| Formula | Space group | experimental value | Theory | Result |
|---|---|---|---|---|
| Ta6C5 | C2/m | - | PET-MAD-S 1.6 (machine-learned potential) | shear modulus (Hill average) 118.7 GPa; Young's modulus (Hill average) 302.2 GPa; highest zone-centre vibration of the computed cell 647.1 cm⁻¹; Poisson's ratio (Hill average) 0.273; longitudinal speed of sound in a polycrystal 5.135 km/s; transverse speed of sound in a polycrystal 2.870 km/s |
| FrYS2 | R-3m, #166 | - | GGA-PBEsol | shear modulus (Hill average) 27.28 GPa; Young's modulus (Hill average) 68.25 GPa; elastic constant C11 82.78 GPa; elastic constant C12 23.40 GPa; elastic constant C13 26.30 GPa; elastic constant C33 94.07 GPa |
| NaAg3ZrSe2S2 | Cmm2, #35 | - | HSE06 hybrid DFT | shear modulus (Hill average) 12.65 GPa; Young's modulus (Hill average) 33.24 GPa; energy of mixing from NaAg3ZrSe4 and NaAg3ZrS4 in the P-43m structure -1.112 meV/atom; Poisson's ratio (Hill average) 0.314; longitudinal speed of sound in a polycrystal 3.218 km/s; transverse speed of sound in a polycrystal 1.677 km/s |
| Ba2ZnSn | Fm-3m, #225 | - | MACE-MPA-0+D3(BJ) (machine-learned potential) | shear modulus (Hill average) 18.22 GPa; Young's modulus (Hill average) 45.10 GPa; elastic constant C11 46.84 GPa; elastic constant C12 19.63 GPa; elastic constant C44 22.15 GPa; Poisson's ratio (Hill average) 0.238 |
| Li8Be4Sn3Ge | P-43m, #215 | - | MACE-MPA-0 (machine-learned potential) | shear modulus (Hill average) 37.16 GPa; Young's modulus (Hill average) 89.15 GPa; highest zone-centre vibration of the computed cell 418.6 cm⁻¹; energy of mixing from Li2BeSn and Li2BeGe in the F-43m structure 3.148 meV/atom; Poisson's ratio (Hill average) 0.200; longitudinal speed of sound in a polycrystal 5.051 km/s |
| Ag3VTe4 | P-43m | - | PET-OMAD-S (machine-learned potential) | shear modulus (Hill average) 4.33 GPa; Young's modulus (Hill average) 11.77 GPa; elastic constant C11 25.61 GPa; elastic constant C12 8.19 GPa; elastic constant C44 2.60 GPa; Poisson's ratio (Hill average) 0.360 |
| HfTa4C5 | I4/mmm, #139 | HfTa4C5 (Fm-3m): Young's modulus 459 GPa (ceramic, hot-pressed, 6.6% porosity) | PET-OMat-S (machine-learned potential) | shear modulus (Hill average) 185.5 GPa; Young's modulus (Hill average) 460.0 GPa; elastic constant C11 531.1 GPa; elastic constant C12 224.9 GPa; elastic constant C13 125.9 GPa; elastic constant C33 635.8 GPa |
| Sc3RuGa2AlZn2 | Amm2, #38 | - | PET-MAD-S 1.6 (machine-learned potential) | shear modulus (Hill average) 46.96 GPa; Young's modulus (Hill average) 118.7 GPa; highest zone-centre vibration of the computed cell 324.1 cm⁻¹; energy of mixing from Sc3RuGa2Al3 and Sc3RuGa2Zn3 in the P-62m structure -6.616 meV/atom; Poisson's ratio (Hill average) 0.264; longitudinal speed of sound in a polycrystal 5.066 km/s |